Task: estimate the r2SCAN+rVV10 result for the reaction BH2* → BH* + H* (decomposition of an adsorbed fragment; the group's H moves to a surface Si atom that is three or more bonds from its site, and its B atom bonds to a surface Si atom that is two bonds from its site) at the two atoms of one dimer (Si-BH2 and Si-H) on otherwise clean Si(001)-(2×1) with one subsurface P atom directly below the reaction site (periodic surface cell, 2.36 nm²) (remark: its electronic state is in doubt; the surface rearranged as it relaxed).
Answer: zero-point energy correction to the activation energy -0.09 eV